Simulation summary

When a (100)-oriented surface of AuTlS2 [P4/mbm, #127] (14.8 Å thick film) is calculated with hybrid DFT (HSE06), the ionization potential (IP) is 5.65 eV. When a (010)-oriented surface of CsNa2H2F [Immm, #71] (11.5 Å thick film) is calculated with r2SCAN+rVV10, the ionization potential (IP) is 4.10 eV.